Computed values

Calculations on WCl5 on clean Co(0001) (undissociated, 1.19 molecules/nm²) with rev-vdW-DF2 yield a shortest interfacial W-Co bond, adsorbate W to substrate Co of 2.37 Å.